manganese(III) carbonate [P1] was studied in r2SCAN+U, where its hole effective density of states (Nv) at 300 K equals 2.4e+20 cm^-3, its VB1–VB2 splitting in the spin channel of the VBM equals 0.72 eV and its energy separation between the spin-up and spin-down valence-band maxima equals 0.89 eV.

Bi$_{3}$In$_{5}$O$_{12}$ (bismuth indium oxide) [Ia$\bar{3}$d] was studied in r²SCAN, where its splitting of the top two valence bands equals 0.00 eV.

Within r²SCAN, HfMn2Ga4 [I4/mmm] (remark: metallic, and in good metals electrons carry most of the heat) is found to have a B/G of 1.52, a speed of sound (longitudinal) of 4.61 km/s, a transverse speed of sound of 2.73 km/s, a v$_{m}$ of 3.02 km/s, a θ$_{D}$ of 362 K and a minimum lattice thermal conductivity of 0.91 W/(m K).

Within r2SCAN+rVV10, C$_{14}$H$_{8}$Mn$_{2}$MoN$_{12}$ [P$\bar{1}$] is found to have an electron density-of-states effective mass of 3.4 m0, an effective conduction band density of states (300 K) of 1.6e+20 cm^-3, an E(next same-spin CB) − E(lowest CB) of 0.10 eV, a m$_{h}$* of 11 m0, a m$_{h}$* (DOS) of 8.9 m0 and a hole effective density of states (Nv) at 300 K of 6.7e+20 cm^-3.